binary-encounter-Bethe (BEB) theory on G0W0 levels//ωB97X-D3(BJ) run on gaseous CrO2H(NMe2), name: (dimethylamido)hydridodioxochromium (remark: not checked against measurements) finished: total electron-impact ionization cross section at 12 eV = 0.228 Å², total electron-impact ionization cross section at 15 eV = 1.45 Å², total electron-impact ionization cross section at 20 eV = 4.49 Å², total electron-impact ionization cross section at 30 eV = 9.13 Å², total electron-impact ionization cross section at 50 eV = 13.4 Å², total electron-impact ionization cross section at 70 eV = 14.7 Å²
r²SCAN+rVV10 run on Si at the coincidence interface of Mo(110) with two sheets of graphene, one solute atom per 1.12 nm², matched at 16:22 surface cells, rotated by 6.2°, graphene strained by -0.1% and -2.6% (remark: the same calculation in r2SCAN missed its lab check; an idealized interface, with no sites tried inside the graphene) finished: Rice-Wang change in the work of separation per solute atom (negative if embrittling) (solute on the graphene fracture surface) = 5.75 eV, change in the work of separation per area (solute on the graphene fracture surface) = 0.82 J/m²
r²SCAN ΔSCF on r²SCAN+rVV10 geometries run on bare (10-10) facet of hexagonal wurtzite ZnO, surface Zn atom (bonded to 3 O, and to Cl of the adsorbate; 0.1 Å above the adsorbate-free surface's top heavy atom; one of 3 alike) beside the adsorbed product of the step TiCl3* → TiCl2* + Cl* (earlier: TiCl4 dissociates at its bond to Cl), areal coverage of 0.75 per square nanometer (remark: its lab check passed, but had no case like this; its calibration, in a metal, may not carry over; the product may have lower forms) finished: core-level Zn 2p3/2 binding energy (from the vacuum level of the adsorbate-free surface, calibrated to one measured line) = 1026.72 eV
r²SCAN+rVV10 run on α-cristobalite SiO2(101) with 4.9 single silanols per nm², band of the bend of OH bonded to Si and Zr (mixed with the Si-O stretch of OH bonded to Si; one mode per cell) at the reacting site after the step Zr-O-H* + Hf(NMe2)4 → Zr-O-Hf(NMe2)3* + HNMe2 (earlier: ZrCl4 binds at O-H and loses Cl as HCl, then H2O replaces the grafted group's Cl with OH, releasing HCl (three times)), 1.6 nm² cell (remark: the product may have lower forms) finished: share of the named motion in the band = 45 %
r²SCAN ΔSCF on r²SCAN+rVV10 geometries run on bare C54-TiSi2(001), C atom (bonded to 3 H and N; C-N 1.45 Å; one of 4 alike) of intact adsorbed Sn(NMe2)4, coverage 0.64 per nm² (remark: not checked against measurements; the thin slab distorts; the surface is metastable, as it has a lower form; partly dissociated, with a bond stretched by over 18%; at best metastable, as a reacted form is lower) finished: initial-state part of the C 1s shift (relative to C bonded to 3 H and N in gaseous Sn(NMe2)4, after adding the adsorbate-free surface's work function) = 0.12 eV
HISS + one-dimensional multiphonon theory with HSE06 coupling run on beta-silicon nitride, N vacancy neighboring a substitutional P impurity at the Si site, on N bonded to 3 Si at 1.74 Å on average, magnetization 1 μB per cell at charge +1 and 0 μB per cell at charge 0 (remark: one charge is never the lowest (negative U); such values missed their lab check badly, and real capture can be far faster) finished: direct multiphonon capture cross-section at 300 K (hole capture at charge 0) = 4.1e-17 cm²
PBEsol ΔSCF on r²SCAN geometries run on zinc-blende gallium arsenide, Rh interstitial defect, charge -1, atom: As with 4 Ga at 2.40 to 2.55 Å and 1 Rh at 2.47 Å, 2.5 Å from the defect (remark: such values missed their lab check; one k-point can split like atoms by about 0.3 eV) finished: core-level As 3d binding-energy shift (relative to the perfect crystal) = -0.51 eV
r²SCAN+rVV10//rev-vdW-DF2 run on solid Mo(C5H5)(allyl)(CO)2, molecular crystal, P21/c, Z = 8 per primitive cell, hypothetical packing taken from the Cr analogue, ordered model of a disordered structure (remark: the same calculation in rev-vdW-DF2 missed its lab check on differences between like compounds) finished: sublimation enthalpy at 298 K = 93.4 kJ/mol
r²SCAN+rVV10 run on IrO2(110)-supported Rh_5 cluster (bare support), best structure from the search, no reaction with the substrate (remark: this method missed its lab check; may include a change of the surface itself; the thin slab distorts) finished: energy to detach one atom as an isolated adatom = 1.04 eV
RPBE run on a 5-atom Mg cluster on bare TaC(100), lowest form found, unreacted with the surface (remark: the same calculation in r2SCAN+rVV10 missed its lab check; a larger cell may hold a lower, longer shape) finished: binding energy per atom against isolated adatoms (positive if bound) = 0.56 eV, energy to detach one atom as an isolated adatom = 0.53 eV, energy per atom relative to the bulk metal = 0.11 eV, binding energy per atom against free atoms (positive if bound) = 1.22 eV, energy to split into adsorbed clusters of 3 and 2 atoms = 0.79 eV
HSE run on monoclinic hafnia, substitutional Ta impurity at the Hf site neighboring a substitutional S impurity at the O site, charge 0, spin 1/2, on the O site with 3 Hf at a mean 2.08 Å, about C1 symmetry, nucleus: O with 2 Hf at 2.06 to 2.08 Å and 1 Ta at 2.10 Å, 2.1 Å from the atom with the most spin finished: principal ¹⁷O hyperfine value (smallest in size) = -6.09 MHz, principal ¹⁷O hyperfine value (middle in size) = 6.15 MHz, principal ¹⁷O hyperfine value (largest in size) = 7.75 MHz, core-polarization part of the isotropic ¹⁷O hyperfine coupling = 1.74 MHz
LC-ωPBE-D3(BJ)/SMD//B3LYP-D4 run on water-induced Si–O bond scission in aqueous Si(OSiH3)(OH)2-OH (a molecular model of SiO2), microsolvated by 3 additional waters, in pure water, associative channel (remark: this method missed its lab check) finished: Gibbs energy of the reactant complex relative to the separated reactants (25 °C) = 11.9 kJ/mol, Gibbs energy of the first transition state relative to the separated reactants (Si-O forms, 25 °C) = 58.8 kJ/mol, Gibbs energy of the first intermediate relative to the separated reactants (adduct, 25 °C) = 56.6 kJ/mol, Gibbs energy of the second intermediate relative to the separated reactants (adduct, 25 °C) = 83.9 kJ/mol, Gibbs energy of the third intermediate relative to the separated reactants (adduct, 25 °C) = 54.8 kJ/mol, Gibbs energy of the fourth transition state relative to the separated reactants (Si-O breaks, 25 °C) = 60.9 kJ/mol